Calculated properties

rev-vdW-DF2 run on loss of H from the side group of cyclo[C(C(C)(CH))CHCHC(CH2)CHCH]* to the surface, giving cyclo[C(C(C)2)CHCHC(CH2)CHCH]* + H*, on Ru(0001) finished: length of the breaking C-H bond in the transition state = 1.58 Å, modulus of the imaginary harmonic frequency of the transition structure on a rigid slab = 794 cm-1, q_ads(TS), net Bader charge = -1.37 e, ΔZPE‡ (forward) = -0.13 eV
rev-vdW-DF2 run on surface reaction C2H6_ads → C2H5_ads + H_ads on single-crystal Ir(111) finished: length of the breaking C-H bond in the transition state = 1.52 Å, modulus of the imaginary harmonic frequency of the transition structure on a rigid slab = 852 cm-1, q_ads(TS), net Bader charge = 0.08 e, ΔZPE‡ (forward) = -0.11 eV
rev-vdW-DF2 run on the reaction Mo(Cp)* → Mo(cyclo[CCHCHCHCH])* + H* on Mo(111) finished: length of the breaking C-H bond in the transition state = 1.67 Å, modulus of the imaginary harmonic frequency of the transition structure on a rigid slab = 1120 cm-1, q_ads(TS), net Bader charge = -0.43 e, ΔZPE‡ (forward) = -0.18 eV
rev-vdW-DF2 run on the reaction CH3* → CH2* + H* on Si-terminated tetragonal WSi2(112) (remark: the surface itself rearranges) finished: length of the breaking C-H bond in the transition state = 1.68 Å, modulus of the imaginary harmonic frequency of the transition structure on a rigid slab = 820 cm-1, q_ads(TS), net Bader charge = -1.09 e, ΔZPE‡ (forward) = -0.14 eV
rev-vdW-DF2 run on CH3CHNCH3* -> CH3CNCH3* + H* on IrSi(011) with Si termination, in the b < a < c setting finished: length of the breaking C-H bond in the transition state = 1.53 Å, modulus of the imaginary harmonic frequency of the transition structure on a rigid slab = 592 cm-1, q_ads(TS), net Bader charge = -0.65 e, ΔZPE‡ (forward) = -0.14 eV
rev-vdW-DF2 run on surface reaction CH3CH_ads → CH2CH_ads + H_ads on single-crystal Cu(111) finished: length of the breaking C-H bond in the transition state = 1.59 Å, modulus of the imaginary harmonic frequency of the transition structure on a rigid slab = 1015 cm-1, q_ads(TS), net Bader charge = -0.49 e, ΔZPE‡ (forward) = -0.15 eV
rev-vdW-DF2 run on *CH2NC(CH3)NCH → *CHNC(CH3)NCH + *H on the Al/Co-terminated CoAl(110) facet finished: length of the breaking C-H bond in the transition state = 1.61 Å, modulus of the imaginary harmonic frequency of the transition structure on a rigid slab = 714 cm-1, q_ads(TS), net Bader charge = -1.72 e, ΔZPE‡ (forward) = -0.15 eV
rev-vdW-DF2 run on surface decomposition of CH3C(CH2)N* to CH2C(CH2)N* + H* on the Si termination of TaSi2(10-12) (remark: the surface itself rearranges) finished: length of the breaking C-H bond in the transition state = 1.57 Å, modulus of the imaginary harmonic frequency of the transition structure on a rigid slab = 844 cm-1, q_ads(TS), net Bader charge = -2.07 e, ΔZPE‡ (forward) = -0.14 eV